the reaction Hhfac* → hfac* + H* on Ru(0001), Hhfac: hexafluoroacetylacetone (enol), hfac: hexafluoroacetylacetonate by r2SCAN+rVV10//rev-vdW-DF2 (remark: the same calculation in rev-vdW-DF2 missed its lab check) → activation energy from the adsorbed reactant 0.79 eV, apparent activation barrier, referenced to the gas-phase reactant -2.06 eV
reaction SiH3N(CH3)2* → N(CH3)2* + SiH3* on Si/Ti-terminated C54-TiSi2(131) (axes a < b < c) by RPBE//rev-vdW-DF2 → activation energy from the adsorbed reactant 0.08 eV, apparent activation barrier, referenced to the gas-phase reactant -0.55 eV
SiBrN(CH₃)₂(ads) → SiN(CH₃)₂(ads) + Br(ads) on hexagonal MoSi₂(101̄1) (Si termination) by RPBE//rev-vdW-DF2 → activation energy from the adsorbed reactant 0.37 eV
reaction Si2H6* → 2 SiH3* on Si-terminated CoSi2(111) precovered with 1.8 PF3 per nm², periodic surface cell of 1.12 square nanometres by rev-vdW-DF2 (remark: this method missed its lab check on clean surfaces' barriers) → activation energy from the adsorbed reactant 0.81 eV, reverse Ea relative to isolated adsorbed products 2.15 eV, apparent activation barrier, referenced to the gas-phase reactant 0.38 eV, change in transition-state energy from the clean surface, with both energies relative to the gas -0.02 eV
I atom transfer from adsorbed SiIOH to the Si-terminated (112) surface of tetragonal WSi₂, leaving SiOH* by r2SCAN+rVV10//rev-vdW-DF2 (remark: the same calculation in rev-vdW-DF2 missed its lab check) → activation energy from the adsorbed reactant 0.13 eV
reaction CHC* → CH* + C* on Al/Sc-terminated Al3Sc(111) precovered with 13.8 N per nm², periodic surface cell of 1.16 square nanometres by r2SCAN+rVV10//rev-vdW-DF2 (remark: the same calculation in rev-vdW-DF2 missed its lab check on clean surfaces' barriers; the surface itself rearranges; the layer rearranges into a lower form than its reference; the layer has a lower arrangement that the search missed; the barrier may be too high, as the path starts above the reactants' lowest state; counts from the reactant's rearranged layer; the top may be too high, as its layer is in a higher form than the reactant's; the layer is metastable) → activation energy from the adsorbed reactant 3.05 eV
SiH₂Cl₂_ad → SiH₂Cl_ad + Cl_ad on PtSi (011) (Si-terminated, axes b < a < c) by RPBE//rev-vdW-DF2 (remark: the reactant is unbound in this method, so this means little) → activation energy from the adsorbed reactant 0.67 eV
CF₃C(O)CC(O)CF(O)O(ads) → CF₃C(O)CC(O)CFO(ads) + O(ads) on the Cu(111) surface by rev-vdW-DF2 (remark: this method missed its lab check) → activation energy from the adsorbed reactant 0.35 eV
surface reaction AlH(CH₃)₂(a) → AlH(CH₃)(a) + CH₃(a) over Al-terminated TiAl(110) (γ phase) by RPBE//rev-vdW-DF2 (remark: only an estimate, as no saddle converged) → activation energy from the adsorbed reactant 0.26 eV, apparent activation barrier, referenced to the gas-phase reactant -0.58 eV
BF₃(ads) → BF₂(ads) + F(ads) on the W(110) surface by optB88-vdW//rev-vdW-DF2 (remark: the same calculation in rev-vdW-DF2 missed its lab check) → activation energy from the adsorbed reactant 0.29 eV, apparent activation barrier, referenced to the gas-phase reactant -0.34 eV
the reaction AlBr* → Al* + Br* on Al-terminated Al3Ta(110) by r2SCAN+rVV10//rev-vdW-DF2 (remark: the same calculation in rev-vdW-DF2 missed its lab check; the surface itself rearranges; the saddle is mainly another motion than the bond's breaking) → activation energy from the adsorbed reactant 0.16 eV
Mo(CH₃)Cl₃(ads) → MoCl₃(ads) + CH₃(ads) on Mo(111) by RPBE//rev-vdW-DF2 (remark: only an estimate, as no saddle converged; further bonds break past the saddle; the top lies below the separated reactants or products) → activation energy from the adsorbed reactant -0.03 eV